Calculated properties

## Cd2HgZn3S6 (space group Pm), neutral Cd-on-Zn antisite (site 1 of 3), 24-atom cell, from the pure elements
HSE06 results
defect formation enthalpy ΔH_f: 0.45 eV

## tetragonal antiperovskite Li2HOCl, neutral Cl-site vacancy (V(Cl)), 40-atom supercell, referenced to the pure elements
PET-OMat-S (machine-learned potential) results
remark: doubtful: it includes the strain energy of another functional's geometry
defect formation enthalpy ΔH_f: 4.26 eV

## Ca2ZrPd9 (space group P4/mmm, no. 123), neutral Pd-site vacancy (V(Pd)) (site 2 of 4), 24-atom supercell, referenced to the pure elements
r²SCAN results
defect formation enthalpy ΔH_f: 0.93 eV

## Nb4AlGeC2 (space group P-6m2, no. 187), neutral Nb-site vacancy (V(Nb)) (site 2 of 2), 32-atom supercell, referenced to the pure elements
BEEF-vdW results
remark: doubtful: it includes the strain energy of another functional's geometry
defect formation enthalpy ΔH_f: 3.98 eV

## VPt2Se4Te2 (space group C2/m), neutral Te vacancy, 27-atom cell, from the pure elements
rVV10 results
defect formation enthalpy ΔH_f: 1.49 eV

## IrRhNiAl3 (space group P3m1, no. 156), neutral Ni-site vacancy (V(Ni)), 36-atom supercell, referenced to the pure elements
PBEsol results
defect formation enthalpy ΔH_f: 0.79 eV

## RbK2LaI6 (space group R3), neutral K vacancy (site 1 of 2), 30-atom cell, from the pure elements
PET-OMat-S (machine-learned potential) results
defect formation enthalpy ΔH_f: 3.26 eV

## La2Au3Zn6 (space group P31m, no. 157), neutral Au-on-Zn antisite (Au(Zn)) (8-fold site), 33-atom supercell, referenced to the pure elements
r2SCAN+D4 results
defect formation enthalpy ΔH_f: -0.48 eV

## Y3PtAl3Ge2 (space group P-62m, no. 189), neutral interstitial O (O(i)), 27-atom supercell, referenced to the pure elements
r2SCAN+rVV10 results
defect formation enthalpy ΔH_f: -3.29 eV

## Cd3Ga2HfO8 (space group Cm, no. 8), neutral Hf-on-Cd antisite (Hf(Cd)) (site 3 of 3), 28-atom supercell, referenced to the pure elements
r2SCAN+D3(BJ)-ATM results
defect formation enthalpy ΔH_f: -4.05 eV

## Y3Ru3Ga8 (space group C2/m, no. 12), neutral Ga interstitial (Ga(i)), 28-atom supercell, referenced to the pure elements
PET-OMAD-S (machine-learned potential) results
defect formation enthalpy ΔH_f: 1.20 eV

## Sr2AuAl7 (space group P4mm, no. 99), neutral Au interstitial (Au(i)), 40-atom supercell, referenced to the pure elements
AM05 results
remark: doubtful: it includes the strain energy of another functional's geometry
defect formation enthalpy ΔH_f: 0.88 eV

## Ta5Nb4Pd (space group P4/mmm, no. 123), neutral Pd-on-Nb antisite (Pd(Nb)) (8-fold site), 40-atom supercell, referenced to the pure elements
r²SCAN results
defect formation enthalpy ΔH_f: -1.06 eV

## Pt5S4Se6 (space group P3m1, no. 156), neutral interstitial Li (Li(i)), 60-atom supercell, referenced to the pure elements
r2SCAN+rVV10 results
defect formation enthalpy ΔH_f: -1.14 eV

## Co5NiSe8 (space group I-4m2, no. 119), neutral Se-site vacancy (V(Se)) (next to 4 Co), 28-atom supercell, referenced to the pure elements
N12 results
remark: doubtful: it includes the strain energy of another functional's geometry
defect formation enthalpy ΔH_f: 2.90 eV

## Ge3Bi2S6 (space group R3m, no. 160), neutral S-site vacancy (V(S)) (site 1 of 6), 33-atom supercell, referenced to the pure elements
HSE06 results
remark: doubtful: it includes the strain energy of another functional's geometry
defect formation enthalpy ΔH_f: 1.47 eV

## La2Pt3NiIn2 (space group P3m1, no. 156), neutral In-on-Ni antisite (In(Ni)), 32-atom supercell, referenced to the pure elements
HSE06 results
remark: doubtful: it includes the strain energy of another functional's geometry
defect formation enthalpy ΔH_f: -0.09 eV

## V2Al3 (space group C2/m, no. 12), neutral Al-site vacancy (v(Al)) (14-fold site), vanadium-rich, 30 atoms/cell
LDA results
remark: doubtful: it includes the strain energy of another functional's geometry
defect formation enthalpy ΔH_f: 2.49 eV

## In2Ga2Al3As7 (space group Cm, no. 8), neutral Ga-on-Al antisite (Ga(Al)) (site 3 of 3), 56-atom supercell, referenced to the pure elements
PBEsol results
defect formation enthalpy ΔH_f: 0.27 eV

## In2Al5P5As2 (space group R3m), neutral As vacancy (site 2 of 2), 42-atom cell, from the pure elements
HSE06 results
remark: doubtful: it includes the strain energy of another functional's geometry
defect formation enthalpy ΔH_f: 4.67 eV

## HfTaPd6 (space group P63/mmc, no. 194), neutral Hf-site vacancy (V(Hf)), 48-atom supercell, referenced to the pure elements
PBEsol results
defect formation enthalpy ΔH_f: 2.57 eV

## NiAgS4 (space group P2/c, no. 13), neutral S-site vacancy (V(S)) (site 2 of 2), 24-atom supercell, referenced to the pure elements
r2SCAN+rVV10 results
defect formation enthalpy ΔH_f: 1.07 eV

## W2GaSi3 (space group P4mm, no. 99), neutral W-site vacancy (V(W)) (next to 4 Ga and 6 Si), 24-atom supercell, referenced to the pure elements
vdW-DF3-opt1 results
remark: doubtful: it includes the strain energy of another functional's geometry
defect formation enthalpy ΔH_f: 2.83 eV

## Nb2Mo2S7Se (space group P3m1, no. 156), neutral S-site vacancy (V(S)) (site 6 of 7), 36-atom supercell, referenced to the pure elements
HSE06+D3(BJ) results
remark: doubtful: it includes the strain energy of another functional's geometry
defect formation enthalpy ΔH_f: 4.05 eV

## Ca3Sc3ZnS8 (space group R-3m, no. 166), neutral S interstitial (S(i)), 60-atom supercell, referenced to the pure elements
r2SCAN-L results
remark: doubtful: it includes the strain energy of another functional's geometry
defect formation enthalpy ΔH_f: 1.14 eV

## NbWSi2C4 (space group P3m1, no. 156), neutral W-site vacancy (V(W)), 32-atom supercell, referenced to the pure elements
r2SCAN+SOC results
defect formation enthalpy ΔH_f: 1.95 eV

## KVS2O8 (space group C2/m, no. 12), neutral vanadium interstitial, 36-atom supercell, referenced to the pure elements
HSE06 results
remark: doubtful: it includes the strain energy of another functional's geometry
defect formation enthalpy ΔH_f: 0.08 eV

## Pt5Se9Te (space group P3m1), neutral Se vacancy (site 7 of 9), 45-atom cell, from the pure elements
rVV10 results
defect formation enthalpy ΔH_f: 1.74 eV

## SnGeSi6 (space group Pmm2, no. 25), neutral Ge-site vacancy (V(Ge)), 32-atom supercell, referenced to the pure elements
MACE-MPA-0 (machine-learned potential) results
defect formation enthalpy ΔH_f: 2.56 eV

## K4Cu2AsSb (space group Amm2, no. 38), neutral K-site vacancy (V(K)) (site 2 of 2), 32-atom supercell, referenced to the pure elements
SOGGA results
remark: doubtful: it includes the strain energy of another functional's geometry
defect formation enthalpy ΔH_f: 1.42 eV

## Zr2Ta2MoC5 (space group C2/m, no. 12), neutral Zr-site vacancy (V(Zr)), 30-atom supercell, referenced to the pure elements
MACE-MPA-0 (machine-learned potential) results
defect formation enthalpy ΔH_f: 5.29 eV

## W3MoRu12 (space group Pmm2, no. 25), neutral interstitial B (B(i)), 32-atom supercell, referenced to the pure elements
PET-OMAD-S (machine-learned potential) results
defect formation enthalpy ΔH_f: 0.20 eV